Formula & Space group & System & Theory & Result \\
\hline
2H-molybdenum(IV) selenide & P6$_3$/mmc & - & PBEsol+DMFT & largest lasting magnetic moment of any d shell in the paramagnetic regime 0.024 μB; instantaneous d-shell moment (maximum over sites) 1.756 μB \\
NbRhNi$_4$ & F$\bar{4}$3m & neutral rhodium antisite on the niobium site, 24-atom cell & PBEsol+DMFT & largest lasting magnetic moment of any d shell in the paramagnetic regime 0.197 μB; instantaneous d-shell moment (maximum over sites) 1.745 μB \\
Mg$_2$Pt$_4$Pd$_2$B & - & (101)-oriented slab, about 9 Å thick ({111} on the underlying cubic axes), with Hg for the outermost Mg & PBEsol+DMFT & largest lasting magnetic moment of any d shell in the paramagnetic regime 0.014 μB; instantaneous d-shell moment (maximum over sites) 0.661 μB; quasiparticle mass renormalization 1.003 \\
MnRu$_2$As & Fm$\bar{3}$m & - & PBEsol+DMFT & largest lasting magnetic moment of any d shell in the paramagnetic regime 3.498 μB; instantaneous d-shell moment (maximum over sites) 3.665 μB \\